Calculated properties

HSE06 gives the (001) surface of orthorhombic CaZrO3 in Pnma (11.1 Å film) a surface energy of 1.2 J/m2.

PET-MAD-S 1.6 (machine-learned potential) gives the (110) surface of TiTaMoAl in P4mm (4.6 Å film) a surface energy of 2.3 J/m2.

r2SCAN+rVV10 gives the (110) surface of RhPdZnGa in P4mm (10.7 Å film) a surface energy of 1.7 J/m2.

optB88-vdW gives Y₈C₄Bi(110) in No. 12 (6.9 Å film) (remark: doubtful: it includes the strain energy of another functional's geometry) a surface energy of 1.4 J/m2.

HSE06 predicts that the (100) surface of RbCl2 in I4/mmm (4.5 Å film) has a surface energy of 0.2 J/m2.

PBEsol gives AgAl₈(001) in No. 139 (8.0 Å film) a surface energy of 1.1 J/m2.

HSE06 predicts that ZrTi₄Ir(100) in No. 12 (12.1 Å film) (remark: doubtful: it includes the strain energy of another functional's geometry) has a surface energy of 2.4 J/m2.

HSE06 gives the (100) surface of BaMnP in P4/nmm (5.7 Å film) (remark: doubtful: it includes the strain energy of another functional's geometry) a surface energy of 0.7 J/m2.

r2SCAN gives SrMoNiP₂(100) in No. 119 (3.9 Å film) a surface energy of 1.2 J/m2.

r2SCAN gives Pb₃Sn₂S₄Se(100) in No. 107 (6.2 Å film) a surface energy of 0.4 J/m2.

r2SCAN gives CoCuInBi(110) in No. 26 (9.7 Å film) (remark: doubtful: it includes the strain energy of another functional's geometry) a surface energy of 0.7 J/m2.

HISS gives the (0001) surface of Ru2Co in P-3m1 (12.6 Å film) (remark: doubtful: it includes the strain energy of another functional's geometry) a surface energy of 2.6 J/m2.

HSE06 predicts that ZrCoBC(100) in No. 129 (10.1 Å film) (remark: doubtful: it includes the strain energy of another functional's geometry) has a surface energy of 3.1 J/m2.

PBEsol+U predicts that the (100) surface of AgZnVO4 in I-4 (10.1 Å film) (remark: doubtful: it includes the strain energy of another functional's geometry) has a surface energy of 0.6 J/m2.

PBEsol predicts that the (001) surface of Fe2Pd8Al in C2/m (17.4 Å film) has a surface energy of 2.1 J/m2.

PBEsol gives the (10-10) surface of SrMgAg2Zn2 in P-3m1 (11.7 Å film) a surface energy of 1.1 J/m2.

r2SCAN+rVV10 gives MgCoGe(100) in No. 129 (17.3 Å film) a surface energy of 1.7 J/m2.

HSE06 predicts that the (110) surface of Ti4PtZn in P4/mmm (8.8 Å film) (remark: doubtful: it includes the strain energy of another functional's geometry) has a surface energy of 2.1 J/m2.

optB86b-vdW+SOC predicts that UCuSb₂(100) in No. 129 (6.4 Å film) (remark: doubtful: it includes the strain energy of another functional's geometry) has a surface energy of 1.2 J/m2.

HSE06 predicts that ordered GaAs₀.₅Sb₀.₅(110) in No. 122 (6.3 Å film) has a surface energy of 0.6 J/m2.

WC gives the (110) surface of PdNiSb in F-43m (10.4 Å film) (remark: doubtful: it includes the strain energy of another functional's geometry) a surface energy of 1.3 J/m2.

HSE06 predicts that ordered Cd₀.₅Zn₀.₅Te(010) in No. 26 (7.7 Å film) has a surface energy of 0.2 J/m2.

PET-OMAD-S (machine-learned potential) gives Mg₅LaY₂(100) in No. 139 (7.9 Å film) a surface energy of 0.8 J/m2.

r2SCAN predicts that LaYPd₂In₄(010) in No. 38 (11.4 Å film) has a surface energy of 1.1 J/m2.